Simulation summary

ωB97M-V//r2SCAN+rVV10 with a CCSD(T) cluster correction run on H-passivated Ge(001)-(2×1), reaction AsH3(g) + H* → AsH2* + H2(g) (exchange with a surface group; the two bonds swap partners) at a surface Ge atom, surface supercell of 2.56 nm² (remark: not checked against measurements) finished: forward reaction barrier from the adsorbed state = 2.27 eV, TS energy vs. separated reactants = 2.00 eV, Eb,rev referenced to the adsorbed products = 2.54 eV, overall activation energy, largest rise from any state to a later one, with desorption included = 2.27 eV